rhombohedral Hf2SrBaO6 (R3), +1.5% shear deformation between [0001] and [11-20] by BLYP => calculated electronic band gap 4.8 eV
cubic AlZnCuNi (F-43m) by r2SCAN => calculated electronic band gap 0.0 eV